{"compound": "amorphous Al2O3 with 7.2 F per nm²", "system": "surface Al atom (bonded to 2 F and O, and to 2 F of the adsorbate; level with the adsorbate-free surface's top heavy atom) beside reacted MoF6 (turned into F6MoO (with O from the slab, on Al)), coverage 0.90 per nm²", "method": "r²SCAN ΔSCF on r²SCAN+rVV10 geometries", "remark": "its lab check passed, but had no case like this; one small patch, and a learned potential made the glass; the surface is metastable, as it has a lower form; other products may be lower", "Al 2p3/2 core-level shift with respect to the substrate line [eV]": 0.61, "Al 2p3/2 CLS in the initial-state approximation, relative to the substrate peak [eV]": -0.09, "final-state contribution to the Al 2p3/2 core-level shift relative to the substrate peak [eV]": 0.70}